First-principles data

Task: estimate the HSE06 result for cesium tantalum selenide (CsTaSe3) (Cmc2_1, No. 36).
Answer: calculated smallest valence-to-conduction band separation at the same k-point 0.72 eV

Q: What does HSE06 give for cadmium gallium hafnium nitride (CdGa2HfN4) (P3m1, No. 156)?
A: The calculated smallest valence-to-conduction band separation at the same k-point is 2.24 eV, the D_calc is 8.08 g/cm³ and the energy relative to competing phases is 118 meV per atom.

Task: estimate the HSE06 result for Cd3PCl3 (Pm-3m, No. 221).
Answer: calculated smallest valence-to-conduction band separation at the same k-point 1.76 eV

Task: estimate the HSE06 result for Y2O2(SeO3) (Cmc21).
Answer: calculated smallest valence-to-conduction band separation at the same k-point 5.50 eV